First-principles data

Compound & Space group & Theory & Result \\
\hline
Fe3Rh & P4/mmm & r2SCAN & density ρ 8.93 g cm⁻³; energy above the lowest-energy combination of other phases -14 meV atom⁻¹; cohesive energy (E$_{coh}$) 5.02 eV/atom; Fermi-level density of states 0.32 per eV per atom \\
orthorhombic TaWB$_2$ & Amm2 & PBE & G 200.3 GPa; elastic modulus 496 GPa \\
schafarzikite-type CoAs$_2$O$_4$ & - & r²SCAN+U & net magnetization 0.00 μ_B/atom \\
triclinic Ba$_5$(O$_2$)$_4$(OH)$_2$ & P1 & r2SCAN & G 32 GPa; elastic modulus 81.3 GPa \\